r²SCAN gives Hf₄ON [P2₁/c] a Hf 5d PDOS per atom integrated over occupied states of 2.8, an occupied Hf 5d band center relative to the Fermi level of -2.23 eV, an O 2p PDOS per atom integrated over occupied states of 4.8, an occupied O 2p band center relative to the Fermi level of -7.37 eV, a N 2p PDOS per atom integrated over occupied states of 4.1 and an occupied N 2p band center relative to the Fermi level of -5.27 eV.
r²SCAN gives VFeCoZn [F4̄3m] a reflectance trough wavelength of 620 nm and a reflectance at the local minimum of the reflection spectrum of 54 %.